DFT results

DD-r2SCANH predicts that Ba$_{3}$SbClBr$_{2}$ [P4/mmm] has a computed band gap of 2.10 eV.

HSE03 predicts that intermetallic Ba$_{7}$Sr$_{4}$Ca [P$\bar{3}$m1] has a computed band gap of 0.00 eV.

PBEsol+DMFT gives a (001) thin film of intermetallic CoNi (~8 Å slab cut parallel to the {10-11} planes of the hexagonal parent structure) a computed band gap of 0.00 eV.

PBEsol predicts that MnCoCuAl [F-43m] has a computed band gap of 0.00 eV.

r2SCAN predicts that Sb$_{2}$AsSe$_{2}$ [C2/m] (remark: doubtful: the gap is so narrow that the bands may be crossed or inverted) has a computed band gap of 0.09 eV.

HSE06 gives a (110)-oriented intermetallic La$_{2}$IrPd surface [P4/mmm] (film thickness 5.0 Å) a computed band gap of 0.00 eV.

HISS predicts that brannerite (UTi$_{2}$O$_{6}$) (remark: doubtful) has a computed band gap of 2.43 eV.

PBEsol+DMFT gives the (110) facet of nickel vanadium oxide NiVO$_{4}$ [C2/c] (film thickness 4.5 Å) a computed band gap of 0.28 eV.

HISS+SOC gives Pb$_{3}$GeSe$_{4}$ [Pm] a computed band gap of 0.40 eV.

r2SCAN+rVV10 predicts that ZrSnPtSeS$_{5}$ [Cm] has a computed band gap of 1.31 eV.

HISS predicts that the (110) surface of AuZn4Ga [P4/mmm] (7.3 Å film) has a computed band gap of 0.00 eV.

GAM predicts that the (010) facet of rubidium lithium cadmium oxide RbLiCd$_{3}$O$_{4}$ [Cm] (film thickness 5.5 Å) has a computed band gap of 0.96 eV.

TASK predicts that the (0001) facet of nickel germanide Ni$_{3}$Ge$_{2}$ [R$\bar{3}$m] (film thickness 18.3 Å) has a computed band gap of 0.00 eV.

r2SCAN+rVV10 predicts that a (110)-oriented intermetallic Hf$_{2}$TiNi surface [P4/mmm] (film thickness 11.0 Å) has a computed band gap of 0.00 eV.

PBEsol gives a (010)-oriented intermetallic Au$_{5}$Cu surface [Amm2] (film thickness 4.3 Å) a computed band gap of 0.00 eV.

HSE06 gives a (100)-oriented MgGa$_{2}$GeN$_{4}$ surface [I$\bar{4}$2m] (film thickness 4.6 Å) a computed band gap of 0.27 eV.